DFT results

W occupying Al sites at the coincidence-lattice interface of Al<sub>3</sub>Sc(111) against N-terminated TaN(0001) (WC structure), substituting on the most compressed Al site, one solute atom per 0.87 nm², matched at 1:4 surface cells, rotated by 0°, TaN strained by -1.6% and -1.6%
functional: r2SCAN
remark: not checked against measurements; an idealized interface, with no sites tried inside the TaN; the solute has traded sites with a host atom; the solute relaxes over 1 Å off that site
segregation energy relative to a substitutional site in bulk Al<sub>3</sub>Sc (negative = favorable segregation): -0.64 eV

Cu substituting for Al at the coincidence interface of Al3Sc(111) with N-terminated wurtzite AlN(000-1), substituting on the most open Al site, one solute atom per 1.16 nm², matched at 4:13 surface cells, rotated by 13.9°, AlN strained by 3.2% and 3.2%
functional: r2SCAN
remark: not checked against measurements; an idealized interface, with no sites tried inside the AlN
segregation energy relative to a substitutional site in bulk Al<sub>3</sub>Sc (negative = favorable segregation): 0.22 eV

Ru substituting for Sc at the coincidence interface of Al3Sc(111) with N-terminated TiN(111), one solute atom per 0.87 nm², matched at 1:4 surface cells, rotated by 0°, TiN strained by -3.4% and -3.4%
functional: RPBE
remark: not checked against measurements; an idealized interface, with no sites tried inside the TiN
minimum segregation energy over all sites, relative to a substitutional site in bulk Al<sub>3</sub>Sc (negative if bound): -0.36 eV

atom of tungsten replacing scandium at the coincidence interface joining the (111) face of Al<sub>3</sub>Sc to the (0001) face of ruthenium, interfacial solute density of one atom per 0.87 nm², 3:13 surface cells in coincidence at 16.1°, ruthenium layer strained by 2.7% and 2.7%
functional: r2SCAN
remark: not checked against measurements; an idealized interface, with no sites tried inside the Ru
minimum segregation energy over all sites, relative to a substitutional site in bulk Al<sub>3</sub>Sc (negative if bound): -1.27 eV

Si substituting for Al at the coincidence interface of Al3Sc(111) with Si-terminated 3C-SiC(111), solute coverage 1 atom per 1.16 nm², 4:13 coincidence cell, 13.9° rotation, SiC strained 4.1% and 4.1%
functional: RPBE
remark: not checked against measurements; an idealized interface, with no sites tried inside the SiC
minimum segregation energy over all sites, relative to a substitutional site in bulk Al<sub>3</sub>Sc (negative if bound): -0.37 eV